{"formula": "AuBiNa2Cl6", "sg": "P1, #1", "xc": "r2SCAN+rVV10", "Au quadrupolar coupling magnitude [MHz]": 461, "Au NQR frequency ν_NQR (highest line) [MHz]": 233}
{"formula": "CdAuCa", "sg": "Pnma, #62", "xc": "r²SCAN", "Au quadrupolar coupling magnitude [MHz]": 258, "Au NQR frequency ν_NQR (highest line) [MHz]": 147}
{"formula": "BiAuRb2", "sg": "Cmcm, #63", "xc": "r2SCAN+rVV10", "Au quadrupolar coupling magnitude [MHz]": 589, "Au NQR frequency ν_NQR (highest line) [MHz]": 295}
{"formula": "Al2IrLa", "sg": "R-3m, #166", "xc": "r²SCAN", "Ir quadrupolar coupling magnitude [MHz]": 89.8, "Ir NQR frequency ν_NQR (highest line) [MHz]": 44.9}
{"formula": "GaLaCa", "sg": "Cmcm, #63", "xc": "r²SCAN", "La quadrupolar coupling magnitude [MHz]": 46.8, "La NQR frequency ν_NQR (highest line) [MHz]": 10.0, "principal EFG component V_zz at the Ga site [×10²¹ V/m²]": -2.48, "asymmetry parameter η of the Ga EFG tensor": 0.75, "Ga quadrupolar coupling magnitude [MHz]": 10.3, "Ga NQR frequency ν_NQR (highest line) [MHz]": 5.59}
{"formula": "Ga9Ir2Ca", "sg": "P6/mmm, #191", "xc": "r²SCAN", "Ir quadrupolar coupling magnitude [MHz]": 91.0, "Ir NQR frequency ν_NQR (highest line) [MHz]": 45.5}
{"formula": "AuCu6Ni", "sg": "P4/mmm, #123", "xc": "r²SCAN", "Au quadrupolar coupling magnitude [MHz]": 21.8, "Au NQR frequency ν_NQR (highest line) [MHz]": 10.9}
{"formula": "HgCu2I4", "sg": "P-42m, #111", "xc": "r2SCAN+rVV10", "Hg quadrupolar coupling magnitude [MHz]": 18.2, "Hg NQR frequency ν_NQR (highest line) [MHz]": 9.12}